DFT (PBEsol) run on triclinic CsAgHg2Si2Te6 [P-1, No. 2] finished: atomic volume = 36.5 A^3/atom
r2SCAN meta-GGA run on tetragonal CuAu3 [I4/mmm, No. 139] finished: ρ_calc = 16.82 g/cc, cohesion energy = 3.56 eV per atom, Fermi-level density of states = 0.26 per eV per atom
r2SCAN+rVV10 run on orthorhombic KBaAgGeTe4 [I222, No. 23] finished: net spin moment = 0.00 Bohr magnetons per atom
r2SCAN+rVV10 run on monoclinic Bi23MoSbAs7Se24 [Cm, No. 8] (remark: the magnetic order is undecided) finished: largest atom-resolved magnetic moment = 2.08 μB, saturation magnetization = 0.02 T, min(E_non-FM) − EFM = 0.0 meV per magnetic atom
r2SCAN meta-GGA run on hexagonal HfRuIrIn [P63mc, No. 186], (10-13) facet finished: specific surface energy = 1.54 J/m²
r2SCAN+rVV10 run on Sr8Bi3AsTe2 [C2] finished: net spin moment = 0.00 Bohr magnetons per atom
r2SCAN meta-GGA run on tetragonal AgNi4O8 [I4/m, No. 87] finished: atomic volume = 9.6 A^3/atom
r2SCAN+rVV10 run on trigonal Ca8MgCd3As4Te6 [P-3m1, No. 164] finished: ρ_calc = 4.70 g/cc, energy relative to the most stable decomposition products = 2 meV atom⁻¹, cohesion energy = 3.74 eV per atom
HSE06 hybrid DFT run on rhombohedral K2Mo3S4 [R-3, No. 148] finished: theoretical E_gap = 0.81 eV
HSE06 hybrid DFT run on monoclinic Rh4Ir2In3SbS4 [P2, No. 3] finished: formation energy per atom = -0.64 eV per atom
r2SCAN+rVV10 run on tetragonal K4Hg2PoSe [I41/amd, No. 141] finished: net spin moment = 0.00 Bohr magnetons per atom
r2SCAN+rVV10 run on monoclinic Cs2PtTe2S [P21/m, No. 11] finished: incompressibility = 24 GPa